DFT results

scalar-relativistic r2SCAN run on isolated neutral He–Hg atom pair, lowest-energy electronic solution found, interaction potential in units of the bare nucleus–nucleus Coulomb energy (remark: not checked against measurements) finished: screening function (1.4 Å apart) = 0.00355, screening function (1.5 Å apart) = 0.00274, screening function (1.6 Å apart) = 0.00212, screening function (1.8 Å apart) = 0.00129, screening function (2 Å apart) = 0.000784, screening function (2.2 Å apart) = 0.000472
scalar-relativistic r2SCAN run on isolated neutral Al–Sc atom pair, lowest-energy electronic solution found, interaction potential in units of the bare nucleus–nucleus Coulomb energy (remark: not checked against measurements) finished: screening function (0.15 Å apart) = 0.369, screening function (0.2 Å apart) = 0.282, screening function (0.25 Å apart) = 0.222, screening function (0.3 Å apart) = 0.182, screening function (0.35 Å apart) = 0.151, screening function (0.4 Å apart) = 0.122
scalar-relativistic r2SCAN run on an isolated pair of neutral B and C atoms, lowest electronic state found, the interaction energy over the bare nuclei's repulsion (remark: not checked against measurements) finished: screening function (0.6 Å apart) = 0.0817, screening function (0.7 Å apart) = 0.0581, screening function (0.8 Å apart) = 0.0370, screening function (0.9 Å apart) = 0.0198, screening function (1 Å apart) = 0.00672, screening function (1.1 Å apart) = -0.00278
scalar-relativistic r2SCAN run on isolated neutral Sc–Ga atom pair, lowest-energy electronic solution found, interaction potential in units of the bare nucleus–nucleus Coulomb energy (remark: not checked against measurements) finished: screening function (1.8 Å apart) = 0.000555, screening function (2 Å apart) = 0.000110, screening function (2.2 Å apart) = -0.000180, screening function (2.4 Å apart) = -0.000342